First-principles data

We ran ωB97X-D3(BJ) on the protonolysis reaction W(CH₃)₆(g) + N₂H₄(g) → W(NH₂NH)(CH₃)₅(g) + CH₄(g) and found that its W-N distance (new bond in the first product) is 1.95 Å, its W-N Mayer bond order (new bond in the first product) is 1.49, its Hirshfeld charge on the W in the first product is 0.60 e, its H-C distance (new bond in the second product) is 1.10 Å and its H-C Mayer bond order (new bond in the second product) is 1.00. We ran ωB97X-D3(BJ) on the gas-phase ligand exchange WCl6 + Al(N(CH3)2)3 → W(N(CH3)2)Cl5 + Al(N(CH3)2)2Cl and found that its W-N distance (new bond in the first product) is 1.92 Å, its W-N Mayer bond order (new bond in the first product) is 1.31, its Hirshfeld charge on the W in the first product is 0.58 e, its Al-Cl distance (new bond in the second product) is 2.10 Å, its Al-Cl Mayer bond order (new bond in the second product) is 1.13 and its Hirshfeld charge on the Al in the second product is 0.57 e.